Calculated properties

CH₃OH on O-precovered Rh(111) (11.9 O/nm²), 1.01 nm² surface supercell; rev-vdW-DF2; shortest bond from adsorbate O to surface Rh 2.22 Å; longest C-H bond length within the adsorbate 1.10 Å; C-O bond length within the adsorbate 1.45 Å; O-H bond length within the adsorbate 0.98 Å